First-principles data

Crystal & Symmetry & Case & Theory & Remark & Result \\
\hline
CsKTeCl6 & F-43m & uniaxially strained by +1% along [110] & DFT-PBEsol & doubtful & reciprocal of the direction-averaged inverse hole effective mass 2.463 m_e \\
ordered W0.5Mo0.5S0.75Se1.25 & P3m1 & - & PBE+D3(BJ) & - & E_form -0.75 eV/atom \\
Ge3Si3N8 & Imm2 & +2% biaxial strain in the (001) plane & DFT-PBE & - & lattice parameter along the a axis 5.793 Å; b 5.817 Å; unit-cell parameter c 7.931 Å; density 5.147 g/cm3; mean distance to the closest neighbouring atom 1.879 Å; minimum distance from Ge to its nearest neighbors 1.885 Å \\
Sr-Ni-Au-Sn compound Sr3Ni2Au6Sn3 & C2/m & - & DFT-PBE & - & lattice parameter along the a axis 17.08 Å; b 4.530 Å; unit-cell parameter c 9.873 Å; β (conventional cell) 124.1 deg \\